Cl at the S position (site 4 of 4) in TaMo₃S₈ (#187) (1 in 24) was studied in PBE+D3(BJ) (remark: doubtful), where its density of states within about 0.4 eV of the Fermi energy equals 0.325 states/eV per atom.
Within DFT (PBEsol), a neutral Mn vacancy defect in Mn₃Ge (#194) (24-atom cell) is found to have a density of states within about 0.4 eV of the Fermi energy of 1.246 states/eV per atom, a spin polarisation near the Fermi level of 32.82 %, a total magnetization of the cell of 25.46 μ_B and a maximum local spin moment of 1.824 μ_B.
LiSr₂Ge₃ (#58) was studied in r2SCAN meta-GGA, where its density of states within about 0.4 eV of the Fermi energy equals 0.204 states/eV per atom.
Sb at the Te position (next to 3 Mo) in TiMoTe₄ (#187) (under +1.5% of biaxial strain in the (0001) plane, 25% Sb) was studied in DFT-LDA, where its density of states within about 0.4 eV of the Fermi energy equals 0.791 states/eV per atom.
Within DFT (PBEsol), Pd at the Ag position in Li₃Ag (#194) (25% Pd) is found to have a density of states within about 0.4 eV of the Fermi energy of 0.353 states/eV per atom.
MnPt₂Ni₉ (#10) was studied in DFT (PBE), where its density of states within about 0.4 eV of the Fermi energy equals 1.316 states/eV per atom, its spin polarisation near the Fermi level equals -40.46 % and its maximum local spin moment equals 3.320 μ_B.
Within DFT (PBE), Pt at the Co position in C15 TaCo₂ (#227) (1 in 16) is found to have a density of states within about 0.4 eV of the Fermi energy of 1.413 states/eV per atom, a spin polarisation near the Fermi level of -14.14 % and a maximum local spin moment of 0.407 μ_B.
Within DFT (PBE), Zn at the Ni position in NiCuAl (#156) (1 in 9) is found to have a density of states within about 0.4 eV of the Fermi energy of 0.554 states/eV per atom.